DFT results

When Hf3TaN4 [P4/mmm, #123] (on the lattice of Hf3ZrN4) is calculated with WC, the calculated band gap is 0.00 eV.

When CaCrMnP2 [I-4m2, #119] (-3% biaxial strain in the (100) plane) is calculated with PBEsol, the calculated band gap is 0.00 eV.

When In2AlPSb2 [Imm2, #44] is calculated with WC (remark: doubtful: the gap is so narrow that the bands may be crossed or inverted), the calculated band gap is 0.06 eV.

When W3Al5 [Pmmm, #47] is calculated with rev-vdW-DF2, the calculated band gap is 0.00 eV.